Calculations on Al_Hf near the a-HfO$_{2}$/a-Al$_{2}$O$_{3}$ interface (1.1 Å deep in the a-HfO$_{2}$ layer measured from interface 2, bonded to 6 O) with r2SCAN meta-GGA (remark: one site in one model; a metastable level in HSE06; the glass itself may hold the carrier; includes a wider rearrangement of the stack; involves a charge at which the stack's own anions bond to each other; not converged with the cell's size; the same calculation in HSE06 missed its lab check) yield a transition level above valence band of amorphous HfO2 (+1/0) of 0.16 eV.